Simulation summary

| compound | space group | theory | surface energy σ [J/m^2] |
|---|---|---|---|
| Y2Ge2O7 (110) | C2/m, monoclinic | DFT-r2SCAN | 1.01 |
| Sc3GeC (310) | Pm-3m, cubic | DFT-r2SCAN | 1.66 |